Simulation summary

amorphous In-Ga-O with In:Ga = 1:5, Ga atom (bonded to 5 O; to 6 O without the defect; 2.36 Å from the defect) at an O vacancy with two H 4.2 and 7.2 Å away (charge +2; as one H on metal and a hydroxyl; the missing O was bonded to 3 Ga; the metals nearest to the vacant site are Ga at 1.9 Å, Ga at 2.2 Å, Ga at 2.3 Å, Ga at 3.0 Å and Ga at 3.0 Å) by LAK on r2SCAN geometries (remark: such values missed their lab check; a learned potential made the glass) -> C_Q(⁷¹Ga) -17.0 MHz